Calculated properties

compound	space group	case	theory	remark	result
zinc-blende InSb	F-43m	interstitial K	HSE06	a lower state may be missing; this method missed its lab check	highest stable charge state 1 e; lower limit of the stable charge states 0.00 e
H-covered InN(0001)	-	reaction GaCl(g) + H* → GaHCl* (insertion in a surface bond) at a surface In atom, H on three top atoms in four, 1.30 nm² cell	HSE06-D3(BJ)//r²SCAN+rVV10	not checked against measurements	ΔE‡ (from the adsorbed state) 1.33 eV; transition-state energy relative to the separated reactants -0.60 eV; activation energy of the reverse reaction 1.45 eV
TiCpCl3 adsorbed on Al-terminated γ-TiAl(110) precovered with 6.6 H per nm²	-	cell cross-section 1.37 nm^2	r²SCAN+rVV10//rev-vdW-DF2	the same calculation in rev-vdW-DF2 missed its lab check on clean surfaces; the energy of spin polarization is rev-vdW-DF2's; the layer rearranges into a lower form than its reference; the slab's lower magnetic state isn't used; it binds differently on the clean surface	adsorption energy relative to that on the clean surface (positive = destabilized) -0.94 eV
rearranged form of α-cristobalite SiO2(101) with NH2	-	recoil ejection of Si(NH2) from the surface, single trajectory, recoil energy 25.7 eV, whole Si(NH2) group kicked along the outward surface normal, 3 Si–O bonds to the surface, group's Si atom 2.35 Å below the topmost atom, 1.63 nm² cell, 0 K	r²SCAN molecular dynamics	-	magnetic moment enclosed by the atom-centred spheres of the Si(NH2) at a simulation time of 54.18 fs 0.00 Bohr magnetons; magnetic moment enclosed by the atom-centred spheres of the Si(NH2) at a simulation time of 66.18 fs 0.12 Bohr magnetons
CuInP2Se6 monolayer isostructural with monolayer CuInP2S6	-	under -2% biaxial strain, relaxed from a polar initial structure, polarization up	r²SCAN+rVV10	not checked against measurements	lattice const. 6.287 Å; thickness between the outermost atomic planes 3.53 Å; vertical electric polarisation P_2D (upwards taken as positive) 3.32 pC/m; electrostatic potential offset of the upper vacuum from the lower vacuum 0.375 V; mean in-plane 2D stress (tension > 0) -2.01 N/m
decomposition of chemisorbed or physisorbed CH3C(CH)OH to surface-bound CH3C(CH)O and H on Al/Ru-terminated RuAl(110)	-	-	rev-vdW-DF2	this method missed its lab check	barrier height from the adsorbed reactant to the transition state 0.56 eV
a-HfO2 terminated by OH at an areal density of 6.7 nm⁻²	-	band of the O-H stretch of OH bonded to Hf and Mo (one mode per cell) at the reacting site after the step O-H* + MoO2Cl2 → O-MoO2Cl* + HCl, supercell cross-section 1.2 nm²	r²SCAN+rVV10	one small patch, and a learned potential made the glass; the product may have lower forms	bond length averaged over the stretching bonds 0.967 Å; bond-parallel Cartesian force constant k∥ between the two bonded atoms 47.3 eV/Å²
clean (111) surface of copper	-	one impact of a neutral 25 eV Xe atom, 0° off normal, aimed 0.1 Å from the uppermost Cu, initial line of flight 0.10 Å from top Cu and 1.36 Å from Cu at depth 2.1 Å, T_sub = 0 K, depth w.r.t. the uppermost host atom (+ below, − above)	r²SCAN molecular dynamics	one trajectory, not a mean	instantaneous separation r between the projectile and its nearest neighbour at 64.8 fs 2.22 Å; instantaneous separation r between the projectile and its nearest neighbour at 105 fs 2.66 Å; instantaneous separation r between the projectile and its nearest neighbour at 236.6 fs 2.99 Å; instantaneous separation r between the projectile and its nearest neighbour at 356.1 fs 3.92 Å; instantaneous separation r between the projectile and its nearest neighbour at 430.3 fs 3.63 Å; instantaneous separation r between the projectile and its nearest neighbour at 538 fs 4.46 Å
GaN	P63mc	Ga vacancy at the perfect basal screw dislocation, Burgers vector 1/3⟨11-20⟩, line along ⟨11-20⟩, core structure: shuffle set, in the middle of a six-membered ring, one defect per 12.7 Å of line	HSE06 on r²SCAN geometries	the same calculation in r2SCAN missed its lab check in Si; the core shifts or is rebuilt, so it depends on the defects' spacing	defect–dislocation binding energy at midgap EF, q = 0 at the core and q = -1 in the bulk, positive for attraction 3.59 eV; defect–dislocation interaction energy at defect charge q = +3, with attraction counted as positive 4.73 eV; defect–dislocation interaction energy at defect charge q = 0, with attraction counted as positive 3.74 eV; defect–dislocation interaction energy at defect charge q = -1, with attraction counted as positive 3.22 eV; defect–dislocation interaction energy at defect charge q = -2, with attraction counted as positive 2.58 eV; defect–dislocation interaction energy at defect charge q = -3, with attraction counted as positive 2.09 eV
the reaction MoCl5* → MoCl4* + Cl* on Mo(321) precovered with 10.8 NH per nm²	-	1.11 nm² cell	harmonic transition-state theory on optB88-vdW//rev-vdW-DF2	the same calculation in rev-vdW-DF2 missed its lab check on clean surfaces' barriers; the layer rearranges into a higher form than its reference, and a lower one may exist; the saddle has no imaginary mode on a rigid slab; may be too fast, as any rise to the separated fragments isn't counted	log10 of the rate constant of the forward reaction in s⁻¹ at 200 °C 10.1; log10 of the rate constant of the forward reaction in s⁻¹ at 300 °C 10.5; log10 of the rate constant of the forward reaction in s⁻¹ at 400 °C 10.8
wurtzite Zn0.67Mg0.33O with Li on 4.17% of the cation sites and compensating vacancies on 2.08% of the O sites	-	stress-free, one quasi-random Zn30Mg16Li2O47 cell, uniform polarization reversal through the layered hexagonal structure	HSE06 on r²SCAN+rVV10 geometries	-	calculated Eg (at the transition state) 3.2 eV
cubic boron nitride	-	substitutional vanadium on the B site, overall spin moment 1 μB when the defect charge is +1, 2 μB when it is 0	HSE06	-	configuration coordinate displacement ΔQ for the +1/0 transition 0.52 amu^½ Å; maximum displacement of any atom between the q = +1 and q = 0 geometries 0.05 Å
aluminum at the coherent Rh(111)//Ru(0001) interphase boundary	-	one impurity atom per 0.75 nm², near-coincidence match of 1:1 surface cells, in-plane rotation 0°, misfit accommodated by straining the ruthenium -0.6% and -0.6%	PBEsol	the same calculation in r2SCAN missed its lab check; an idealized interface, with no sites tried inside the Ru; the conductor would break within itself first	change in ideal work of separation per segregant atom, Rice-Wang thermodynamic model, segregant on the Rh fracture surface (negative if embrittling) -0.27 eV
the transition state in the aqueous cleavage of the Si-C bond of Si(OH)2-CH2 in the ring Si(OH)2CH2(SiH2CH2) (a cluster model of SiC or SiCO) by water	-	3 further explicit waters, in pure water, direct path with no adduct; at this point: Si-O forms, Si-C breaks and 4 H transfers	B3LYP-D4/C-PCM	-	silicon–carbon separation along the bond to the leaving group 2.719 Å; modulus of the imaginary frequency ωi 202 cm⁻¹; length of the forming Si–O bond 1.708 Å; bond angle between the attacking and departing groups 177 °
reaction Co(iPr-dad)2* → Co(iPr-dad)* + iPr-dad* on Co/Si-terminated CoSi(100) precovered with 3.8 I per nm²	-	1.56 nm² cell, iPr-dad: 1,4-diisopropyl-1,4-diazabutadiene	RPBE//rev-vdW-DF2	the barrier may be too high, as the path starts above the reactants' lowest state; the search may have missed a lower arrangement of the layer; a lower path may have been missed; any barrier to entering the layer is left out; DFT didn't follow the whole path	transition-state level on the energy profile, with the gas-phase reactant as zero 2.89 eV
otherwise H-covered C(001)-2×1 (diamond)	-	reaction C2H2(g) → C2H2* (addition to dangling bonds; one C atom bonds to the bare site) at a bare C atom, neighbouring C capped by H, 1.01 nm² simulation cell	RPBE//r²SCAN+rVV10	r2SCAN+rVV10 missed its lab check on barriers	ΔE‡ (from the adsorbed state) 0.46 eV; transition-state energy relative to the separated reactants 0.46 eV; activation energy of the reverse reaction 1.19 eV
hydroxylated β-Ga2O3(010), with 5.8 terminal OH and 5.8 bridging OH per nm²	-	O atom (in C4H10GaO3; bonded to C and O) of the adsorbed product of the step O-GaEt2* + O3 → O-GaEt(CH2CH2-OOOH)* (earlier: GaEt3 binds at O-H and loses Et as C2H6), coverage 0.73 per nm²	HSE06 ΔSCF on r²SCAN+rVV10 geometries	not checked against measurements; the product may have lower forms; less sure, as electrons probably drifted into a level that the hole pulls down	O 1s BE shift (reference: O attached to O in O3 vapor) -3.00 eV
a-In–Ga–Zn–O with cation ratio In:Ga:Zn = 2:1:1	-	In atom (neighbours O at 2.06, 2.09, 2.14, 2.16 and 2.40 Å; nearest metal Zn at 3.26 Å; 3.02 Å from the defect) at interstitial H (charge +1; as a hydroxyl; nearest metals Zn at 2.6 Å, In at 2.7 Å, In at 3.0 Å, In at 3.0 Å and In at 3.0 Å)	HSE06 ΔSCF on r²SCAN geometries	not checked against measurements; a learned potential made the glass; includes a lasting rearrangement of the glass; without the cell's charged background, about 0.2 eV higher per unit of positive charge	EB(In 3d) − ⟨EB(In 3d, defect-free film)⟩ 0.09 eV
amorphous Si2N2O with 1.7 NH2, 3.4 OH and 3.4 NH per nm²	-	etch step (*NH)2(*O)SiF + HF(g) + HF(g) → (*NH)2SiF2 + *OH + HF(g) (HF breaking the Si-O back bond, with a second HF as the proton's relay), at the Si that starts bonded to F at 1.59, O at 1.64, N at 1.69 and N at 1.71 Å, whose 1.64 Å bond breaks, 1.18 nm² cell	HSE06-D3(BJ)//r²SCAN+rVV10	one patch of a glass that a learned potential made; one site of one small amorphous model; the surface is metastable, as it has a lower form	calculated initial thin-slab band gap including surface states 5.19 eV; HOMO level of the slab before the etch step (E_vac = 0) -6.20 eV; lowest unoccupied orbital energy of the initial slab on the absolute vacuum scale -1.02 eV
Si3N4/Al0.25Ga0.75N (polar faces)	-	Ga atom (bonded to 3 N at 1.95 to 2.07 Å and 1 Si at 2.40 Å; 1.8 Å from the defect's centre; 0.6 Å into the Al0.25Ga0.75N from the interface at the metal face (0001) of Al0.25Ga0.75N) at an N vacancy (charge -1; 1.2 Å into the amorphous Si3N4 from the interface at the metal face (0001) of Al0.25Ga0.75N) in a stack	PBEsol ΔSCF on HSE06 geometries	atoms' shifts narrowly missed their lab check; one small model of the interface	ΔEB(Ga 2p) relative to the same atom in the defect-free system -0.46 eV; ΔEB^initial(Ga 2p) vs. the same atom without the defect -0.13 eV; screening part of the defect-induced Ga 2p core-level shift (same atom, with vs. without the defect) -0.33 eV
H interstitial in amorphous In-W-Zn-O (In:W:Zn = 3:1:2)	-	Δμ = 0 relative to ½H2, EF = CBM, sample 4 with 155 atoms	HSE06 (relaxed in HSE06)	a learned potential made the glass; the activation energy is too high, to judge by measurements on In-Ga-Zn oxides	ΔEf(min) + ΔEm(long-range) for charge state +1 0.59 eV
rhombohedral LAO	-	Ni_Al, lowest formation energy configuration for each q	HSE06	rough, as the host's stress is far from linear; the supercell may bias an open shell's anisotropy; not checked against measurements	defect level E(0/-1) − Ev, hydrostatic strain with ΔV/V₀ = -1.5% 1.666 eV; defect level E(0/-1) − Ev, hydrostatic strain with ΔV/V₀ = +1.5% 1.469 eV; Fermi level above EV at which the stable charge state changes between 0 and -1, with +2% biaxial strain in the (001) plane 1.266 eV; (0/-1) charge transition level above the VBM at -1% strain under uniaxial stress along [100], most favorable defect orientation 1.539 eV; (0/-1) charge transition level above the VBM at +1% strain under uniaxial stress along [100], most favorable defect orientation 1.525 eV
indium(III) phosphide	-	Be_In-V_P complex, lowest formation energy configuration for each q	HSE06	-	lowest eigenvalue of the elastic dipole tensor in charge state +2, with the Fermi level at the VBM (positive for lattice expansion) 0.3 eV; middle eigenvalue of the elastic dipole tensor, charge state +2, EF at the valence band maximum (positive for lattice expansion) 0.3 eV; P1 in the +2 charge state for EF = Ev (elastic dipole principal values ordered P1 ≥ P2 ≥ P3, positive for dilatation of the crystal) 4.5 eV
clean ZnO(10-10) (wurtzite)	-	reaction AlMe3 → AlMe2* + Me* (dissociative adsorption), periodic surface cell, 1.34 nm²	transition-state theory on RPBE//r²SCAN+rVV10	r2SCAN+rVV10 missed its lab check on barriers	log10 k (s⁻¹) for barrier crossing from the adsorbed state, 100 °C -5.0; log10 k (s⁻¹) for barrier crossing from the adsorbed state, 200 °C -1.1; log10 k (s⁻¹) for barrier crossing from the adsorbed state, 300 °C 1.4; log10 k (s⁻¹) for barrier crossing from the adsorbed state, 400 °C 3.1